Calculated properties

| Compound | System | Theory | Remark | Trap level E_t − E_v (+/-) [eV] | Pressure derivative of the (+1/-1) level position above the valence-band maximum [meV/GPa] | ∂(E_CBM − ε(+1/-1))/∂P [meV/GPa] |
|---|---|---|---|---|---|---|
| c-indium oxide | zirconium–oxygen defect pair (Zr_In–Oᵢ), ground-state configuration in each charge state | r²SCAN | not checked against measurements | 1.25 | -1 | 35 |